First-principles data

When interstitial P in Pt (space group Fm-3m) (under 1 bar each of PH3 and H2, if no compound forms) is calculated with r²SCAN+rVV10 on rescaled r²SCAN geometries (remark: not checked against measurements; run without spin, though r2SCAN would give the crystal moments), the common logarithm of the equilibrium P-to-host atom ratio in solid solution at 100 °C is -5.2 and the common logarithm of the equilibrium P-to-host atom ratio in solid solution at 400 °C is -2.7. We ran r²SCAN+rVV10 on rescaled r²SCAN geometries on P_i in orthorhombic TiSi (space group Pnma) (P_PH3 = P_H2 = 1 bar, solid solution only, compounds not considered) (remark: not checked against measurements) and found that its common logarithm of the equilibrium P-to-host atom ratio in solid solution at 100 °C is -37.7, its common logarithm of the equilibrium P-to-host atom ratio in solid solution at 400 °C is -20.7 and its common logarithm of the equilibrium P-to-host atom ratio in solid solution at 800 °C is -12.7. When P_i in cubic CoSi2 (space group Fm-3m) (kick-out configuration with P on the Co site, in equilibrium with 1 bar PH3 and 1 bar H2, provided no compound precipitates) is calculated with DFT-r2SCAN (remark: not checked against measurements), the common logarithm of the equilibrium P-to-host atom ratio in solid solution at 100 °C is -14.0, the common logarithm of the equilibrium P-to-host atom ratio in solid solution at 400 °C is -7.3 and the common logarithm of the equilibrium P-to-host atom ratio in solid solution at 800 °C is -4.0. We ran PBEsol on rescaled r²SCAN geometries on P_i in cubic Mo3Al (space group Pm-3n) (P_PH3 = P_H2 = 1 bar, solid solution only, compounds not considered) (remark: not checked against measurements) and found that its common logarithm of the equilibrium P-to-host atom ratio in solid solution at 100 °C is -53.9, its common logarithm of the equilibrium P-to-host atom ratio in solid solution at 400 °C is -29.4 and its common logarithm of the equilibrium P-to-host atom ratio in solid solution at 800 °C is -17.9.